{"compound": "hydroxylated (0001) surface of wurtzite ZnO with 5.6 bridging OH groups per nm²", "system": "surface Zn atom (bonded to 3 O, and to O of the adsorbate; 1.4 Å below the adsorbate-free surface's top heavy atom) beside the adsorbed product of the step O-InEt2* + H2O → O-InEt(OH)* + C2H6 (earlier: InEt3 binds at O-H and loses Et as C2H6), adsorbate coverage of 0.92 per nm²", "method": "PBEsol ΔSCF on r²SCAN+rVV10 geometries", "remark": "its lab check passed, but had no case like this; the slab has an unscreened polarization field; the slab's own field lowers the top's lines by roughly 0.2 eV against the substrate's; its calibration, in a metal, may not carry over; the product may have lower forms", "Zn 2p3/2 core ionization energy (relative to the vacuum level of the surface with no adsorbate, calibrated using one experimental peak) [eV]": 1023.96}